{"formula": "surface Cl-transfer reaction between Al(N(CH₃)₂)2* and CuCl* yielding Al(N(CH₃)₂)2Cl* and Cu* on Al/Cu-terminated η2-CuAl(001) (b < c < a)", "xc": "harmonic transition-state theory on r²SCAN+rVV10//rev-vdW-DF2", "remark": "the same calculation in rev-vdW-DF2 missed its lab check on barriers", "log10 k_fwd (s⁻¹ per site, unit coverages) at 200 °C": 0.5, "log10 k_fwd (s⁻¹ per site, unit coverages) at 300 °C": 2.6, "log10 k_fwd (s⁻¹ per site, unit coverages) at 400 °C": 4.2, "log10 of the site-normalized backward rate constant in s⁻¹ at unit coverages, 300 °C": 5.5}
{"formula": "intermediate of the gas-phase abstraction MoO2Cl2 + GeH3 → MoO2Cl + GeH3Cl", "case": "doublet, with both the old and the new bonds", "xc": "PBE0-D3(BJ)//ωB97X-D3(BJ)", "remark": "not checked against measurements", "ΔH(298 K) relative to separated reactants [kJ/mol]": -63.4}
{"formula": "clean TiN(100) surface after addition of 11.2 O/nm²", "case": "recoil ejection of Ti from the surface, kick along the outward normal to the Ti atom, which has 1 Ti-N and 4 Ti-O bonds to the surface and lies 0.42 Å below the highest atom, 0.71 nm² cell at 0 K, one trajectory after a recoil of 23.52 eV", "xc": "r²SCAN molecular dynamics", "peak pull-back force F_max(Ti) [eV/Å]": 9.18, "upward shift of the titanium atom where the force is largest [angstrom]": 1.61, "outgoing angle θ_out measured from the normal as the Ti gets clear of the surface [°]": 20, "in-plane kinetic energy of Ti on leaving the surface [eV]": 0.26, "total kinetic energy of the slab atoms at the moment the Ti comes clear [eV]": 2.35, "max. displacement in the slab as the Ti gets clear [angstrom]": 1.45}
{"formula": "first transition state for hydrolysis of the Si-O bond of the SiO₂ cluster model Si(OSiH₃)₂(OH)-OH in aqueous solution", "case": "3 further explicit waters, in pure water, associative path; at this point: Si-O forms", "xc": "ωB97M-V/SMD//B3LYP-D4", "WBI(Si–O_leaving)": 0.75, "q_IAO(central Si) [e]": 1.90, "IAO partial charge of the leaving oxygen atom [e]": -0.90, "Wiberg index of the developing Si···O bond": 0.22}
{"formula": "chlorinated α-Al2O3(0001), with 5.1 terminal Cl and 5.1 bridging OH per nm²", "case": "C atom (in C4H12NSi; bonded to 3 H and C; one of 2 alike) of the adsorbed product of the step O-H* + SiH2(NEt2)2 → O-SiH2(NEt2)* + HNEt2, coverage 0.73 per nm²", "xc": "HSE06 ΔSCF on r²SCAN+rVV10 geometries", "remark": "its lab check passed, but had no case like this; the product may have lower forms", "C 1s binding energy (referenced to the vacuum level of the adsorbate-free surface, calibrated to one measured line) [eV]": 290.62}
{"formula": "zinc-blende GeSi", "sg": "F-43m", "case": "interstitial Cr, ordered model, charge +1, 5 unpaired electrons, no free-carrier scattering, 1e20 defects/cm³", "xc": "PBEsol (partly with r²SCAN force constants) + T-matrix and Boltzmann transport", "remark": "the same calculation in r2SCAN missed its lab check on dopants that give free carriers; leaves out scattering by the defect's spin or reorientation; the real, disordered material conducts heat much less well", "phonon thermal conductivity at 300 K including only the defect's force-constant perturbation and not its mass [W/mK]": 82.8}
{"formula": "zincblende GaP", "case": "nitrogen–vacancy defect pair (N_{P}–Vac_{Ga}), charge -1, C3v symmetry, local vibrational mode: the 2nd highest of 2, in a phonon gap", "xc": "RPBE at r²SCAN's lattice", "remark": "its lab check passed, but had no case like this; the cell may be too small", "harmonic vibrational frequency (64-site supercell, single k-point) [cm⁻¹]": 291}
{"formula": "monoclinic HfO₂", "case": "sulfur–hydrogen defect pair (S_{O}–Hᵢ), on the O site with 3 Hf neighbours at a mean 2.08 Å, net spin 1 μB at charge +2 and 0 μB at charge +1", "xc": "DFT-HSE06", "remark": "it has rearranged away from the named sites; one charge is never the lowest (negative U)", "ε(+/2+) − Ev [eV]": 1.37, "Ec − ε(+/2+) [eV]": 4.35}